DFT results

B19 WIr, one iridium and one tungsten atom with their lattice sites swapped, charge: 0
functional: DFT (r2SCAN)
swap energy ΔE_swap for two nearby atoms: 1.35 eV

α-bismuth telluride, one bismuth and one tellurium atom with their lattice sites swapped, charge: 0
functional: r2SCAN+rVV10
swap energy ΔE_swap for two nearby atoms: 1.37 eV

CrB-type niobium monoboride (Cmcm), one boron and one niobium atom with their lattice sites swapped, charge: 0
functional: DFT (r2SCAN)
remark: ends as another defect, in which an exchanged atom lies far from the site that it was given
swap energy ΔE_swap for two nearby atoms: 9.40 eV

rhombohedral ScAl3 (scandium trialuminide) (R-3m), one aluminum and one scandium atom with their lattice sites swapped, charge: 0
functional: DFT (r2SCAN)
swap energy ΔE_swap for two nearby atoms: 2.51 eV

orthorhombic VCoSi (Pnma), one cobalt and one vanadium atom with their lattice sites swapped, charge: 0
functional: DFT (r2SCAN)
swap energy ΔE_swap for two nearby atoms: 2.14 eV

cubic ordered In0.75Ga0.25Sb (P-43m), one gallium and one indium atom with their lattice sites swapped, charge: 0
functional: r2SCAN+rVV10
swap energy ΔE_swap for two nearby atoms: -0.06 eV

Zn2SnGeN4 (I-4), Ge and Sn on each other's sites, charge: 0
functional: DFT (r2SCAN)
swap energy ΔE_swap for two nearby atoms: 0.17 eV

monoclinic CuInTeS (Cc), one copper and one indium atom with their lattice sites swapped, charge: 0
functional: r2SCAN+rVV10
swap energy ΔE_swap for two nearby atoms: 0.81 eV

monoclinic Nb2O2(Se2O5)(SeO3)2 (Pc), one oxygen and one selenium atom with their lattice sites swapped, charge: 0
functional: DFT (r2SCAN)
remark: ends as another defect, in which an exchanged atom lies far from the site that it was given
swap energy ΔE_swap for two nearby atoms: 3.64 eV

eskolaite (chromium(III) oxide), one chromium and one oxygen atom with their lattice sites swapped, charge: 0
functional: r2SCAN+U
remark: ends as another defect, in which an exchanged atom lies far from the site that it was given
swap energy ΔE_swap for two nearby atoms: 14.88 eV

tetragonal BiF5 (bismuth pentafluoride) (I4/m), one bismuth and one fluorine atom with their lattice sites swapped, charge: 0
functional: r2SCAN+rVV10
remark: ends as another defect, in which an exchanged atom lies far from the site that it was given
swap energy ΔE_swap for two nearby atoms: 2.27 eV

monoclinic CuMgF5 (C2/c), one copper and one magnesium atom with their lattice sites swapped, charge: 0
functional: DFT (r2SCAN)
swap energy ΔE_swap for two nearby atoms: 0.75 eV

rhombohedral CaNi4O8 (R-3m), one calcium and one nickel atom with their lattice sites swapped, charge: 0
functional: r2SCAN+U
swap energy ΔE_swap for two nearby atoms: 2.62 eV

tetragonal Zr3Ge (P42/n), one germanium and one zirconium atom with their lattice sites swapped, charge: 0
functional: DFT (r2SCAN)
swap energy ΔE_swap for two nearby atoms: 3.03 eV

UNBr (P4/nmm), Br and N on each other's sites, charge: 0
functional: r2SCAN+rVV10
remark: ends as another defect, in which an exchanged atom lies far from the site that it was given
swap energy ΔE_swap for two nearby atoms: 6.44 eV

Sm4N2S3 (C2/m), N and S on each other's sites, charge: 0
functional: DFT (r2SCAN)
swap energy ΔE_swap for two nearby atoms: 1.71 eV